DFT results

Compound	Space group	Theory	Result
AgCdInS₃	C222₁	r2SCAN+rVV10	E_form -0.63 eV per atom
TiNiSi-type MnCoGe	-	r²SCAN	ρ 7.96 g/cc; energy relative to competing phases 21 meV atom⁻¹; cohesive energy Ec 4.17 eV per atom